Calculated properties

At the DFT (PBEsol) level, indium gallium arsenide (InGaAs2) in #26 shows a volume per atom of 25.3 Å^3/atom.

According to PBEsol+U, a (0 0 1) slab of wolframite nickel(II) tungstate (7.3 Å thick film) (remark: not the ground state) has a largest local magnetic moment (spin contribution) of 1.730 Bohr magnetons.

At the PBE+D3(BJ) level, an atomically thin sheet of ZrSnS2Se2 in #6 (number of layers: 1) shows a cleavage energy Ecl of 0.37 J m-2.

According to DFT (PBEsol), lanthanum ruthenium silicide (LaRu2Si2) in #139 has a mean density of states in a window of roughly ±0.4 eV centred on EF of 0.483 states/eV per atom.